Computed values

* Cs4Ag3AuO4 (Fmm2): PBE+D3(BJ) energy of mixing from CsAuO and CsAgO in the I4/mmm structure -4.144 meV/atom